First-principles data

contact between two (111) faces of Al3Sc in the L12 structure with 8.1 nitrogen atoms per square nanometer in between, bottom-up layer sequence, 0° between close-packed rows, leads aligned with one another / r²SCAN (remark: an idealized interface; a lower structure may exist) / areal Bader charge density of the N: -20.7 e/nm²
fcc Cu(111)/N/hcp Ru(0001) interface (6.8 interlayer atoms/nm²), bottom-to-top order, 13:12 surface-cell match, maximum strain 1.4%, 16° twist between close-packed rows of successive crystals / r²SCAN (remark: an idealized interface) / areal Bader charge density of the N: -7.3 e/nm²
layer of nitrogen (7.1 atoms/nm²) sandwiched between two (110) surfaces of C11b-type WSi2, stacking from bottom to top, close-packed rows parallel / r²SCAN (remark: an idealized interface; a lower structure may exist) / areal Bader charge density of the N: -15.8 e/nm²
the bcc W(001) / 8.3 N atoms per nm² / bcc W(001) junction, listed from the bottom up, close-packed rows parallel / r²SCAN (remark: an idealized interface) / areal Bader charge density of the N: -12.5 e/nm²